[r2SCAN meta-GGA] C diffusion along the (20-21)[1-210] symmetric tilt grain boundary in hcp Ru (remark: this method missed its lab check): diffusion activation energy along [1-210], including any defect formation = 0.89 eV, diffusion activation energy along [10-1-4], including any defect formation = 2.56 eV, activation energy in the easiest direction minus the bulk value = -0.56 eV, activation enthalpy of s·δ·Dgb relative to volume diffusion, lowest-energy direction = -1.82 eV
[RPBE] Nb diffusion along the Σ3 (111)[1-10] symmetric tilt grain boundary in bcc Mo (remark: the same calculation in r2SCAN missed its lab check): diffusion activation energy along [1-10], including any defect formation = 2.12 eV, diffusion activation energy along [11-2], including any defect formation = 2.12 eV, activation energy in the easiest direction minus the bulk value = -1.86 eV, activation enthalpy of s·δ·Dgb relative to volume diffusion, lowest-energy direction = -1.90 eV
[RPBE] Au diffusion along the Σ11 [1-10] symmetric tilt boundary with a (113) boundary plane in fcc Rh (remark: the same calculation in r2SCAN missed its lab check): diffusion activation energy along [1-10], including any defect formation = 2.29 eV, diffusion activation energy along [33-2], including any defect formation = 3.02 eV, activation energy in the easiest direction minus the bulk value = -0.91 eV, activation enthalpy of s·δ·Dgb relative to volume diffusion, lowest-energy direction = -1.21 eV
[DFT (PBEsol)] H diffusion along the Σ11 [1-10] symmetric tilt boundary with a (113) boundary plane in fcc Cu (remark: the same calculation in r2SCAN missed its lab check): diffusion activation energy along [1-10], including any defect formation = 0.34 eV, diffusion activation energy along [33-2], including any defect formation = 0.38 eV, activation energy in the easiest direction minus the bulk value = -0.06 eV, activation enthalpy of s·δ·Dgb relative to volume diffusion, lowest-energy direction = -0.17 eV
[DFT (PBEsol)] F diffusion along the Σ7 (321)[-111] symmetric tilt grain boundary in fcc Ir (remark: the same calculation in r2SCAN missed its lab check): diffusion activation energy along [-111], including any defect formation = 1.76 eV, diffusion activation energy along [1-45], including any defect formation = 2.48 eV, activation energy in the easiest direction minus the bulk value = -1.51 eV, activation enthalpy of s·δ·Dgb relative to volume diffusion, lowest-energy direction = -3.15 eV